Calculated properties

W2N (ditungsten nitride) (P63/mmc, #194), (0001) surface
functional: r2SCAN+rVV10
work function φ: 5.81 eV

Sc5As4Te(001) (Immm, #71)
functional: r2SCAN+rVV10
work function φ: 3.56 eV